Computed values

Formula, Case, Method, Remark, Result
glassy La2Si2O7, "reaction La-O + HF → La-F + H-O of one molecule with one La-O bond, at one 2.51 Å bond picked as typical, with the attacked La bonded to 7 O, and the leaving O to 1 Si and 2 La at angles of 97° and 136° to the bond, before the molecule comes", r2SCAN+rVV10, a learned potential made the glass, Bader effective charge of the La being attacked 2.21 e; Bader charge on the leaving O atom -1.54 e
glassy LaAlO3, "reaction La-O + H2O → La-OH + H-O of one molecule with one La-O bond, at one 2.48 Å bond picked as typical, with the attacked La bonded to 8 O, and the leaving O to 4 La at angles of 94°, 98° and 147° to the bond, at the transition state", r2SCAN+rVV10, a learned potential made the glass; other bonds change too; the attacked bond doesn't fully break, Bader effective charge of the La being attacked 2.16 e; Bader charge on the leaving O atom -1.36 e; Bader charge of the molecule-derived O -1.32 e; Bader charge on the transferred H atom 0.62 e